Al7BN8 (space group Cm), As on B's site, an ordered alloy; DFT-r2SCAN; distance from the As atom to its nearest neighbour, N (charge +2) 1.82 Å; displacement of the As atom from the lattice site (charge +2) 0.05 Å; distance from the As atom to its nearest neighbour, N (charge 0) 1.91 Å; displacement of the As atom from the lattice site (charge 0) 0.07 Å; distance from the As atom to its nearest neighbour, N (charge -2) 1.97 Å; displacement of the As atom from the lattice site (charge -2) 0.40 Å